| Crystal | Symmetry | Case | Functional | Ionization potential [eV] |
|---|---|---|---|---|
| VPO5 | P4/nmm | sheet, 2 layers | HISS | 9.49 |